Computed values

With PBEsol + Boltzmann transport with a constant mean free path, we obtain for Cu<sub>2</sub>MgLa (P6<sub>3</sub>/mmc, hexagonal) (r2SCAN lattice parameters and atomic positions) (remark: the same calculation in r2SCAN missed its lab check; so anisotropic that a polycrystal's value can lie far from the mean) an ordinary weak-field Hall coefficient at 295 K (negative if electron-like) (field along a) of 2.42 ×10⁻¹⁰ m³/C, an ordinary weak-field Hall coefficient at 295 K (negative if electron-like) (field along c) of 0.828 ×10⁻¹⁰ m³/C and an ordinary weak-field Hall coefficient at 295 K (negative if electron-like) (averaged over directions) of 1.89 ×10⁻¹⁰ m³/C.
Calculations on NiSi<sub>2</sub>P<sub>3</sub> (Imm2, orthorhombic) (r2SCAN-relaxed structure, a < c < b) with LAK + Boltzmann transport with a constant mean free path (remark: the same calculation in r2SCAN missed its lab check; so anisotropic that a polycrystal's value can lie far from the mean) yield an ordinary weak-field Hall coefficient at 295 K (negative if electron-like) (field along a) of 55.2 ×10⁻¹⁰ m³/C, an ordinary weak-field Hall coefficient at 295 K (negative if electron-like) (field along b) of 7.52 ×10⁻¹⁰ m³/C, an ordinary weak-field Hall coefficient at 295 K (negative if electron-like) (field along c) of 7.42 ×10⁻¹⁰ m³/C and an ordinary weak-field Hall coefficient at 295 K (negative if electron-like) (averaged over directions) of 23.4 ×10⁻¹⁰ m³/C.
With HSE06 + Boltzmann transport with a constant mean free path, we obtain for SnCuLu (P6<sub>3</sub>mc, hexagonal) (r2SCAN lattice parameters and atomic positions) (remark: the same calculation in r2SCAN missed its lab check; the mean Hall coefficient's sign depends on the scattering that is assumed; so anisotropic that a polycrystal's value can lie far from the mean) an ordinary weak-field Hall coefficient at 295 K (negative if electron-like) (field along a) of -17.8 ×10⁻¹⁰ m³/C, an ordinary weak-field Hall coefficient at 295 K (negative if electron-like) (field along c) of -1.14 ×10⁻¹⁰ m³/C and an ordinary weak-field Hall coefficient at 295 K (negative if electron-like) (averaged over directions) of -12.2 ×10⁻¹⁰ m³/C.
With PBEsol + Boltzmann transport with a constant relaxation time, we obtain for Pb<sub>2</sub>Pd<sub>3</sub>As (Cmc2<sub>1</sub>, orthorhombic) (r2SCAN-relaxed structure, c < b < a) (remark: the same calculation in r2SCAN missed its lab check on Hall coefficients for a constant mean free path) an ordinary weak-field Hall coefficient at 295 K (negative if electron-like) (field along a) of -3.71 ×10⁻¹⁰ m³/C, an ordinary weak-field Hall coefficient at 295 K (negative if electron-like) (field along b) of -1.38 ×10⁻¹⁰ m³/C, an ordinary weak-field Hall coefficient at 295 K (negative if electron-like) (field along c) of -4.55 ×10⁻¹⁰ m³/C and an ordinary weak-field Hall coefficient at 295 K (negative if electron-like) (averaged over directions) of -3.21 ×10⁻¹⁰ m³/C.
With r2SCAN + Boltzmann transport with electron-phonon scattering, we obtain for Zr<sub>2</sub>Si (I4/mcm, tetragonal) (remark: this method missed its lab check on Hall coefficients for a constant mean free path; so anisotropic that a polycrystal's value can lie far from the mean) an ordinary weak-field Hall coefficient at 295 K (negative if electron-like) (field along a) of 1.71 ×10⁻¹⁰ m³/C, an ordinary weak-field Hall coefficient at 295 K (negative if electron-like) (field along c) of 16.6 ×10⁻¹⁰ m³/C, an ordinary weak-field Hall coefficient at 295 K (negative if electron-like) (averaged over directions) of 6.68 ×10⁻¹⁰ m³/C and a phonon-limited Hall mobility at 295 K (from the means over directions) of 33 cm²/(V s).
With PBEsol + Boltzmann transport with a constant mean free path, we obtain for AlTiAu<sub>2</sub> (Fm-3m, cubic) (r2SCAN lattice parameters and atomic positions) (remark: the same calculation in r2SCAN missed its lab check; the lattice has imaginary phonons at 295 K in one or more functionals) an ordinary weak-field Hall coefficient at 295 K (negative if electron-like) of -4.22 ×10⁻¹⁰ m³/C.
With HSE06 + Boltzmann transport with a constant relaxation time, we obtain for Cd<sub>2</sub>PdLa (Cmcm, orthorhombic) (r2SCAN-relaxed structure, a < c < b) (remark: the same calculation in r2SCAN missed its lab check on Hall coefficients for a constant mean free path; a component's sign depends on the scattering that is assumed; so anisotropic that a polycrystal's value can lie far from the mean) an ordinary weak-field Hall coefficient at 295 K (negative if electron-like) (field along a) of -0.775 ×10⁻¹⁰ m³/C, an ordinary weak-field Hall coefficient at 295 K (negative if electron-like) (field along b) of 3.04 ×10⁻¹⁰ m³/C, an ordinary weak-field Hall coefficient at 295 K (negative if electron-like) (field along c) of 2.30 ×10⁻¹⁰ m³/C and an ordinary weak-field Hall coefficient at 295 K (negative if electron-like) (averaged over directions) of 1.52 ×10⁻¹⁰ m³/C.
Calculations on Li2BaMg2Si2 (R-3m) (r2SCAN structure) with r2SCAN with spin–orbit coupling + Boltzmann transport with a constant mean free path (remark: the same calculation in r2SCAN missed its lab check; its Fermi surface is small, so slight doping could change this greatly; it has a gap, or nearly one, in some functional, so may be no metal) yield an ordinary weak-field Hall coefficient at 295 K (negative if electron-like) (field along a) of -147 ×10⁻¹⁰ m³/C, an ordinary weak-field Hall coefficient at 295 K (negative if electron-like) (field along c) of 85.0 ×10⁻¹⁰ m³/C and an ordinary weak-field Hall coefficient at 295 K (negative if electron-like) (averaged over directions) of -69.4 ×10⁻¹⁰ m³/C.